Simulation summary

- reduced-density amorphous InGaZnO4 (ρ = 5.24 g cm⁻³), Zn atom (bonded to 4 O; 3.11 Å from the defect) at an O vacancy holding two H (charge +2; as one H on metal and a hydroxyl; the missing O was bonded to 1 In, 1 Ga and 1 Zn; nearest metals Ga at 1.6 Å, Zn at 2.0 Å, Zn at 3.0 Å, In at 3.0 Å and In at 3.6 Å): r2SCAN (remark: such values missed their lab check; a learned potential made the glass) ⁶⁷Zn NMR quadrupolar coupling parameter C_Q 31.6 MHz, EFG tensor asymmetry 0.69
- indium zinc oxide (amorphous, 1 In per 2 Zn), Zn atom (bonded to 4 O at 1.88 to 2.07 Å), undefected host, quenched structure no. 2: LAK on r²SCAN geometries (remark: such values missed their lab check; a learned potential made the glass) ⁶⁷Zn NMR quadrupolar coupling parameter C_Q -32.1 MHz
- amorphous In-Ga-Zn oxide (In:Ga:Zn = 1:1:2), Zn atom (bonded to 4 O; 3.56 Å from the defect) at an O vacancy (charge +2; the missing O was bonded to 1 Ga and 2 Zn; nearest metals Zn at 2.4 Å, Zn at 2.5 Å, Ga at 3.0 Å, Zn at 3.6 Å and Zn at 3.6 Å): HSE06 on r²SCAN geometries (remark: such values missed their lab check; a learned potential made the glass) ⁶⁷Zn NMR quadrupolar coupling parameter C_Q 25.4 MHz
- amorphous In-Ga-Zn oxide (In:Ga:Zn = 3:1:2), Zn atom (bonded to 4 O; to 5 O without the defect; 3.85 Å from the defect) at an O vacancy holding two H (charge 0; as two H on metals; the missing O was bonded to 2 In, 1 Ga and 1 Zn; nearest metals In at 2.1 Å, In at 2.1 Å, Ga at 2.3 Å, Zn at 2.8 Å and Ga at 3.3 Å): LAK on r²SCAN geometries (remark: such values missed their lab check; a learned potential made the glass; includes a lasting rearrangement of the glass) ⁶⁷Zn NMR quadrupolar coupling parameter C_Q -23.1 MHz
- indium zinc oxide (amorphous, 1 In per 3 Zn), Zn atom (bonded to 4 O; 3.03 Å from the defect) at an O vacancy holding two H (charge +2; as one H on metal and a hydroxyl; the missing O was bonded to 1 In and 3 Zn; nearest metals Zn at 1.9 Å, Zn at 1.9 Å, In at 2.4 Å, Zn at 2.5 Å and Zn at 3.0 Å): LAK on r²SCAN geometries (remark: such values missed their lab check; a learned potential made the glass) ⁶⁷Zn NMR quadrupolar coupling parameter C_Q 8.4 MHz
- amorphous In-Ga-Zn oxide (In:Ga:Zn = 1:2:1), Zn atom (bonded to 5 O; 3.06 Å from the defect) at interstitial H (charge -1; as H on metal; nearest metals Zn at 1.7 Å, Ga at 1.9 Å, Ga at 2.5 Å, Ga at 2.8 Å and Zn at 3.1 Å): r2SCAN (remark: such values missed their lab check; a learned potential made the glass; usually not the lowest form at this charge; includes a lasting rearrangement of the glass) ⁶⁷Zn NMR quadrupolar coupling parameter C_Q -18.6 MHz, EFG tensor asymmetry 0.43
- a-InGaZnO (In:Ga:Zn = 1:1:4), Zn atom (bonded to 4 O at 1.94 to 2.15 Å), undefected host, quenched structure no. 4: HSE06 on r²SCAN geometries (remark: such values missed their lab check; a learned potential made the glass; the sign means little, as η is near 1) ⁶⁷Zn NMR quadrupolar coupling parameter C_Q -23.5 MHz
- a-InGaZnO (In:Ga:Zn = 5:1:6), Zn atom (bonded to 4 O and 1 H; to 5 O without the defect; 1.68 Å from the defect) at an O vacancy holding one H (charge -1; as H on metal; the missing O was bonded to 2 In and 2 Zn; nearest metals In at 1.6 Å, In at 1.9 Å, In at 2.5 Å, Zn at 2.5 Å and Zn at 2.8 Å): LAK on r²SCAN geometries (remark: such values missed their lab check; a learned potential made the glass; it may ionize in a larger cell; metals trap two of the electrons, and in HSE06 such forms are almost never as stable as charge +1; includes a lasting rearrangement of the glass) ⁶⁷Zn NMR quadrupolar coupling parameter C_Q 12.5 MHz